Simulation summary

Sc₈IrZn₂ (space group C2/m) by r²SCAN (remark: metallic, and in good metals electrons carry most of the heat) → K/G 2.31, longitudinal sound velocity 4.91 km s⁻¹, speed of sound (transverse waves) 2.57 km s⁻¹, Debye-averaged speed of sound 2.88 km s⁻¹, Debye temperature (ΘD) 311 K, minimum lattice thermal conductivity κ_min 0.74 W/m-K
TiRh₅Zn₂ (space group I4/mmm) by r²SCAN → bulk modulus K 219 GPa
Rb₃NpSb₂Te₆ (space group C2/m) by HSE06 → calculated band gap 1.94 eV
TlAgMg₂S₄ (space group I4̄2m) by r²SCAN → electron density-of-states effective mass 0.24 m₀, effective conduction band density of states (300 K) 3e+18 per cm³, gap to the next-higher conduction band 2.37 eV, valence-band hole effective mass 1.3 m₀, mh* (DOS) 2.7 m₀, effective density of states for holes at room temperature 1.1e+20 per cm³
CsLaHgS₃ (space group Cmcm) by r2SCAN+rVV10 → electron effective mass m* 0.39 m₀
RbBaAsI₆ (space group P312) by r2SCAN+rVV10 → EFG tensor eigenvalue Vzz for Rb -0.25 ×10²¹ V/m², ηQ(Rb) 0.00, Rb quadrupolar coupling magnitude 0.819 MHz, position of the highest-frequency peak in the rubidium NQR spectrum 0.410 MHz, EFG tensor eigenvalue Vzz for Ba 5.42 ×10²¹ V/m², ηQ(Ba) 0.00
Sc4PdCu2In (space group R-3m) by r²SCAN → EFG tensor eigenvalue Vzz for Pd 2.76 ×10²¹ V/m², ηQ(Pd) 0.00, Pd quadrupolar coupling magnitude 44.0 MHz, position of the highest-frequency peak in the palladium NQR spectrum 13.2 MHz, EFG tensor eigenvalue Vzz for Cu -0.07 ×10²¹ V/m², ηQ(Cu) 0.00
La₆Au₂NS (space group P2₁/c) by r2SCAN+rVV10 → S quadrupolar coupling magnitude 1.07 MHz, position of the highest-frequency peak in the sulfur NQR spectrum 0.586 MHz
C7H16N2O4S (space group P-1) by r2SCAN+rVV10 → hole effective mass at 2° from [11̄0] 1.4 m₀, hole effective mass at 20° from [110] 41 m₀
Ta₂MnCo (space group Fm3̄m) by r²SCAN → calculated band gap 0.00 eV
K₂WSe₄ (space group Pnma) by r2SCAN+rVV10 → average Bader volume of K 22.0 Å3, average Bader volume of W 17.3 Å3, average Bader volume of Se 38.6 Å3
Na₃Ti₂VTe₆ (space group C2/m) by r2SCAN+rVV10 → hole effective mass mh* at 2° from [100] 0.62 m₀, m* of holes at 2° from the normal to (001) 2.6 m₀, effective hole mass parallel to b 5.3 m₀
Zn₃TeO₆ (space group R3̄) by r²SCAN → hole eff. mass (ab plane) 2.9 m₀, c-axis hole effective mass 2.3 m₀
MnF2 (space group P42/nmc) by r2SCAN+U → electron density-of-states effective mass 0.49 m₀, effective conduction band density of states (300 K) 8.7e+18 per cm³, separation between the lowest conduction band and the next one of the same spin 1.59 eV, valence-band hole effective mass 7.8 m₀, mh* (DOS) 7.5 m₀, effective density of states for holes at room temperature 5.2e+20 per cm³
Y₂Al₂Sn (space group Cmmm) by r²SCAN → DOS(EF) (with SOC) 0.34 per eV per atom
Hf₃Co₂Ru (space group P4/mmm) by r²SCAN → electron occupation of the 5d subshell per hafnium atom 3.1, occupied Hf 5d band center relative to the Fermi level -2.74 eV, electron occupation of the 3d subshell per cobalt atom 7.8, occupied Co 3d band center relative to the Fermi level -2.51 eV, electron occupation of the 4d subshell per ruthenium atom 7.4, occupied Ru 4d band center relative to the Fermi level -2.85 eV